Simulation summary

* Mg3SSeTe in P3m1, neutral tellurium monovacancy (VTe), 54-atom simulation cell, with respect to the elemental phases: PET-OMat-S+D3(BJ) (machine-learned potential) formation energy 2.62 eV